Computed values

Ga2Cu2STe3 (space group C2) was studied in HSE06, where its shortest center-to-vertex distance in the Ga coordination polyhedron equals 2.347 Å and its d_max from Ga to its first coordination shell equals 2.643 Å.

AlGaMgSeSTe2 (space group P1) (+1% biaxial strain in the (010) plane) was studied in r2SCAN (remark: doubtful: two programs disagree under PBEsol), where its shortest center-to-vertex distance in the Ga coordination polyhedron equals 2.330 Å.

Within r2SCAN, SrCa2Ga4 (space group Immm) (+3.6% biaxial strain in the (001) plane, other dimensions held) (remark: doubtful: the k-mesh, or the interpolation on it, may be too coarse) is found to have a shortest center-to-vertex distance in the Ga coordination polyhedron of 2.555 Å.